Computed values

- Ga$_3$AsSb$_2$ in Imm2, orthorhombic: RPBE (remark: without LO-TO splitting) highest-frequency Γ mode without LO–TO splitting 235 cm-1
- perovskite BaSnO$_3$: HSE06 calculated E$_{gap}$ 2.14 eV; vs measured: band gap 3.1 eV (perovskite)